{"formula": "corundum (alumina)", "case": "Mg–vacancy complex (Mg_Al–V_O), charge -1, atom: Al with 5 O at 1.88 to 2.08 Å, 1.7 Å from the defect", "xc": "DFT (r2SCAN)", "remark": "the vacancy's electrons may be shared out unevenly", "Al Bader charge q (ground state) [e]": 1.26, "change in Al Bader charge relative to the perfect crystal [e]": -1.25}